DFT results

According to r2SCAN+rVV10, the band of the C-C stretch of CH3 bonded to C (mixed with the symmetric N-C stretch of CH2 bonded to C and N; rock of CH3 bonded to C; the 2nd highest in wavenumber of 3 such; one mode per cell) at the reacting site after the step O-H* + SiMe3(NEt2) → O-SiMe2(NEt2)* + CH4 on α-cristobalite SiO2(101) slab bearing 4.9 single silanols (≡Si-OH) per square nanometer of surface (supercell cross-section 1.6 nm²) (remark: the product may have lower forms) has an average bond length for the stretching mode of 1.521 Å, a Cartesian IFC between the bonded atoms in the bond direction of 18.3 eV/Å² and a contribution of the assigned motion to the band of 42 %.